DFT results

Q: What does r²SCAN+rVV10 give for the etch step *ZrF4 + *O + HF(g) + HF(g) → *ZrF4-F + *O-H + HF(g) (HF splitting its H-F bond over ZrF4 and O, with a second HF as the proton's relay) on fluorinated monoclinic ZrO2(-111), with 18.0 F per nm² (at a site with one Zr that starts bonded to O at 1.97, O at 1.99, O at 2.24, F at 2.02, F at 2.07, F at 2.16 and F at 2.36 Å, 1.33 nm² cell) (remark: the surface is metastable, as it has a lower form; charges from the smooth valence density)?
A: The Bader charge of the reacting Zr atom at the transition state is 2.80 e and the Bader charge of the reacting O atom at the transition state is -1.34 e.